Computed values

In3GaO6 (R3) by HSE06@PBE → calculated widest gap near the Fermi level 2.599 eV, calculated gap between filled and empty levels 2.599 eV
Cu2ZnCa3O6 (P2/m) by DFT (PBEsol) → density of states within about 0.4 eV of the Fermi level 0.142 states/eV per atom
B5P3As2 (Imm2), S substituting for P (S_P) (site 2 of 2), with 6.67% sulfur by GFN1-xTB (tight binding) → calculated widest gap near the Fermi level 1.753 eV, calculated gap between filled and empty levels 0.000 eV
ordered Cd0.75Hg0.25Te0.5S0.5 (Cm) by PBEsol+D3(BJ) (remark: doubtful: it includes the strain energy of another functional's geometry) → energy of formation -0.3 eV/atom
SrPbF4 (R-3m), (11-20) surface, 8.4 Å film by DFT-LDA → ionization energy 6.7 eV
Bi2Te2Se (R-3m), sheet, 1 layer by DFT-LDA → ionization energy 5.5 eV
ReMo3S8 (Pmm2), Cl substituting for S (Cl_S) (site 1 of 4), with 6.25% chlorine by DFT-LDA → density of states within about 0.4 eV of the Fermi level 0.367 states/eV per atom
SnHfS4 (Pc) by DFT (PBEsol) → hole mass (harmonic mean over directions) 0.510 m_e, shear modulus (Hill average) 40.21 GPa, Young's modulus (Hill average) 104.6 GPa, Poisson's ratio (Hill average) 0.301, longitudinal speed of sound in a polycrystal 4.883 km/s
Sn3Ge8Si3 (Cm) by DFT (r2SCAN) → density of states within about 0.4 eV of the Fermi level 0.059 states/eV per atom
ordered Ta0.6Nb0.4C (R-3m), neutral Ta vacancy (V_Ta) (site 2 of 2), calculated in a cell of 40 atoms by DFT (r2SCAN) → density of states within about 0.4 eV of the Fermi level 0.298 states/eV per atom
(100) Pd2GdP2 surface (I4/mmm), thickness t = 6.2 Å by DFT (PBE) → work function 4.0 eV
(110) 3C-SiC surface, H-terminated 4.6 Å slab by DFT (r2SCAN) → calculated smallest direct gap 3.306 eV; vs measured: bulk SiC (3C, F-43m): smallest direct gap 6.0 eV (298 K)
ordered AlSb0.75As0.25 (P-43m) by DFT (PBEsol) → mean electron mass 0.17 m_e
TiAu, (110) film, about 7 Å thick, with Pt for the outermost Au by DFT-LDA → net moment 0.1 μB/atom
In2Sc2YN5 (Imm2), C substituting for N (C_N) (site 1 of 5), 1 of 15 replaced by DFT-LDA → substitution energy 4.1 eV
Al3GaSb3Bi (Pmm2), neutral Sb-on-Bi antisite defect (Sb_Bi), 32-atom supercell, elemental reference states by DFT (PBEsol) → defect formation energy -0.5 eV
Ga2SeS (R3m), sheet, 3 layers by r²SCAN+D3(BJ) (remark: doubtful) → ionization energy 5.4 eV
(11-20) 3R-InCuO2 surface, thickness t = 8.4 Å by hybrid DFT (HSE06) → electron affinity 3.9 eV
ordered W0.5Mo0.5S2 (Pm) by optB88-vdW → volume 18 Å³/atom
ordered LaAl0.5Ga0.5O3 (R-3) by DFT (PBE) → volume 12 Å³/atom
(010) monoclinic ZrO2 surface, thickness t = 5.2 Å by DFT (PBEsol) → electron affinity 1.6 eV; vs measured: ZrO2 (phase not stated): electron affinity 2.5 eV
ordered In0.625Ga0.25Al0.125P (Pm) by DFT (r2SCAN) (remark: doubtful: it includes the strain energy of another functional's geometry) → energy of formation -0.4 eV/atom
(001) rock-salt CsCl surface, thickness t = 10.3 Å by hybrid DFT (HSE06) → ionization energy 6.7 eV; vs measured: CsCl (Pm-3m): ionisation energy 7.71 eV (photoelectric threshold)
shandite-type Pb2Rh3Se2 by LAK → density of states within about 0.4 eV of the Fermi level 0.435 states/eV per atom
NaKCl2 (P4/mmm) by DFT (r2SCAN) → calculated band gap 5.5 eV
ordered Be4CuMg0.5Cd0.5 (P-4m2), Au substituting for Cu (Au_Cu), 1 of 8 replaced by DFT (PBE) → lattice constant a 4.459 Å, lattice constant c 6.327 Å, mean distance from the doped site to its 16 nearest neighbours 2.679 Å, change in volume per atom 1.163 %
TaYBr4Cl4 (P2) by SevenNet-l3i5+D3(BJ) (machine-learned potential) → bulk modulus 12 GPa
Cr2Ru2N (P4/mmm) by r²SCAN+rVV10 (remark: doubtful) → density of states within about 0.4 eV of the Fermi level 1.070 states/eV per atom
Pt3Te2SSe3, two-dimensional crystal by DFT (PBEsol) (remark: doubtful: the cell and its end members may not have kept one structure) → energy of mixing from PtSSe and PtTeSe as such sheets -6.591 meV/atom
TaSe2 (P6_3/mmc), two-dimensional crystal, 4 monolayers by PBE+D3(BJ) → density of states within about 0.2 eV of the Fermi level 0.803 states/eV per atom
(110) NaCl-type InSe surface, thickness t = 10.5 Å by DFT (r2SCAN) → density of states within about 0.2 eV of the Fermi level 0.370 states/eV per atom
(100) MgSiO3 surface (C2/m), thickness t = 20.7 Å by DFT (PBEsol) → surface energy 1.1 J/m2